DFT results

KZnHF₂ (space group P4/mmm, No. 123) by r2SCAN+rVV10 => formation energy from the elements -1.98 eV/atom
CsICl₂ (space group R-3m, No. 166) by evGW0 from r2SCAN => evGW0 direct band gap 5.39 eV
SO3 (space group P21/c) by r2SCAN+rVV10 => minimum optical vibrational frequency 52 1/cm, ω_max(Γ) with LO–TO splitting 1532 1/cm, combined spectral width of the hyperbolic regions 480 1/cm, wavenumber of the lowest infrared-active vibration 322 1/cm
ThMg₃C (space group Cmcm, No. 63), wavelength: 532, thickness: 10 by PBEsol, from the optical spectrum => plasma frequency of the Drude term 4.00 eV
Tl₄TiO₄ (space group I4₁/a, No. 88) by r2SCAN, averaged at 300 K => direction-averaged hole mass 2.33 m0
HgSb₂O₆ (space group P-31m, No. 162) by r²SCAN => ε_elec from r2SCAN 4.35
triclinic Mg₂B₂O₅ by r²SCAN => electronic contribution to the dielectric constant 2.69
KVMoO₆ (space group Cc, No. 9), gap: HSE06, wavelength: 589, thickness: 500 by an independent-particle absorption spectrum (r2SCAN, shifted to HSE06's gap) => computed energy of the absorption threshold above the fundamental gap 0.05 eV, spread in the absorption edge across light polarizations 0.03 eV, linear absorption coefficient at a wavelength of 589 nm 0.00 per μm, maximum theoretical power conversion efficiency (PCE) of a solar absorber layer 500 nm thick 0.2 %, RI at 589 nm 2.26, birefringence Δn at 589 nm 0.228